1. Zn4Ca2Sr (Immm, no. 71), (001)-oriented surface: DFT-r2SCAN work function 2.69 eV
2. In2Ir3Zr2 (R-3m, no. 166), (0001)-oriented surface: DFT-r2SCAN work function 4.38 eV
3. Sc8HfN6 (R-3), (01-18) surface: DFT-r2SCAN work function 3.35 eV
4. OsTbB2 (Pnma, no. 62), (101)-oriented surface: DFT-r2SCAN work function 2.44 eV
5. Pt3Mo (Pmmn, no. 59), (021)-oriented surface: DFT-r2SCAN work function 5.24 eV
6. β-Nb2C, (10-11)-oriented surface: DFT-r2SCAN work function 3.09 eV
7. ScGeO (P4/nmm, no. 129), (001)-oriented surface: DFT-r2SCAN work function 4.97 eV
8. IrNiZr (Imma, no. 74), (211)-oriented surface, nonmagnetic calculation: DFT-r2SCAN work function 4.14 eV
9. GaNiV2 (Immm, no. 71), (010)-oriented surface: DFT-r2SCAN work function 4.19 eV
10. ZrPd6Zn (P4/mmm), (201) surface: DFT-r2SCAN work function 4.55 eV
11. Al2Nb3C (P4_132, no. 213), (211)-oriented surface: DFT-r2SCAN work function 3.78 eV
12. MoTa6 (C2/m, no. 12), (20-3)-oriented surface: DFT-r2SCAN work function 4.83 eV
13. Ni3Sn-type InNi3, (11-20)-oriented surface: DFT-r2SCAN work function 4.24 eV
14. Mn6HfGe6 (P6/mmm, no. 191), (0001)-oriented surface: DFT-r2SCAN work function 5.06 eV
15. Al2CoHf (Cmcm, no. 63), (041)-oriented surface, nonmagnetic calculation: DFT-r2SCAN work function 4.05 eV
16. PbDy2O2 (I4/mmm), (105) surface: DFT-r2SCAN work function 3.45 eV
17. Ga4CoSr (Pmma, no. 51), (001)-oriented surface, nonmagnetic calculation: DFT-PBEsol work function 2.81 eV
18. SrCo2Ga3 (Cmcm), (120) surface: DFT-r2SCAN work function 3.29 eV
19. Ta2HfN (P4/nmm, no. 129), (001)-oriented surface: DFT-r2SCAN work function 3.00 eV
20. Rh3Ca4 (C2/c, no. 15), (11-2)-oriented surface: DFT-r2SCAN work function 2.86 eV
21. LaNiIn4 (Cmcm), (130) surface, no spin: DFT-r2SCAN work function 4.12 eV
22. CaPr2Sn2 (P4/mbm), (211) surface: DFT-r2SCAN work function 3.25 eV
23. Ru4TaSc3 (I4/mmm, no. 139), (116)-oriented surface: DFT-r2SCAN work function 3.87 eV
24. CsCl-type IrSc, (110)-oriented surface: DFT-r2SCAN work function 4.18 eV
25. Hg2Sr5 (C2/c, no. 15), (201)-oriented surface: DFT-PBEsol work function 2.68 eV
26. Y5N4 (P-3m1, no. 164), (01-13)-oriented surface: DFT (LDA) work function 2.74 eV
27. Al2Pd5Y (I4/mmm, no. 139), (114)-oriented surface: r²SCAN+rVV10 work function 4.51 eV
28. WTa3 (Immm, no. 71), (010)-oriented surface: DFT-r2SCAN work function 4.84 eV
29. Hf2Sn (Pnma), (013) surface: DFT-r2SCAN work function 4.11 eV
30. Bi2MgSr (I4/mmm, no. 139), (105)-oriented surface: DFT-r2SCAN work function 3.51 eV
31. YIr2Si2 (I4/mmm), (105) surface: DFT-r2SCAN work function 4.02 eV
32. AlLu3 (P6_3/mmc, no. 194), (21-30)-oriented surface: DFT-r2SCAN work function 3.35 eV